clean Si(001)-2×1, with one As atom just under the site, reaction SiH4(g) → SiH3* + H* (dissociative adsorption) at the two atoms of one dimer (bare Si and bare Si), 2.36 nm² cell / HSE06-D3(BJ)//r2SCAN+rVV10 (remark: r2SCAN+rVV10 missed its lab check on barriers; its electronic state is in doubt) / activation barrier (from the adsorbed state) 0.43 eV / transition-state energy (relative to the separated reactants) -0.06 eV / reverse barrier 2.04 eV / overall barrier (largest rise from any state to a later one) 0.43 eV
rutile tin dioxide in P4_2/mnm, no. 136, V_O, ground-state structure at each charge state q / DD-r2SCAN (remark: not checked against measurements) / transition level above valence band (+1/0) 3.10 eV / pressure coefficient of the transition level's height above the valence band (+1/0) -8 meV/GPa / pressure coefficient of the transition level's depth below the conduction band (+1/0) 62 meV/GPa